1. Ag$_2$CsRbTe$_2$ (space group P$\bar{3}$m1): PET-MAD-S 1.6 (machine-learned potential) bulk modulus 26 GPa
2. CoCuLuP$_2$ (space group I$\bar{4}$m2), lattice fixed to that of LaCuCoP$_2$: DFT-HSE06 density of states within about 0.2 eV of the Fermi level 0.228 states/eV per atom
3. Au$_5$Ir$_4$Ni (space group P4/mmm): DFT-r2SCAN energy of formation 0.5 eV per atom
4. Mg2LaPt (space group Cmcm): DFT-HSE06 density of states within about 0.2 eV of the Fermi level 0.400 states/eV per atom
5. Be$_4$CsSb$_3$ (space group P4/mmm), lattice fixed to that of CsBe$_4$As$_3$: PBEsol+D3(BJ) density of states within about 0.2 eV of the Fermi level 0.091 states/eV per atom
6. Ga$_4$HfZn$_2$Zr (space group I4/mmm), +1% biaxial strain parallel to (110): DFT-PBEsol volume 16 Å³ per atom
7. BaGa$_4$O$_7$ (space group Pmn2$_1$): DFT-HSE06 calculated smallest direct gap 4.547 eV, median energy of the optical transitions 11.74 eV
8. C$_8$H$_9$NTe (space group P$\bar{1}$): DFT-PBEsol (remark: doubtful: it includes the strain energy of another functional's geometry) energy of formation 0.0 eV per atom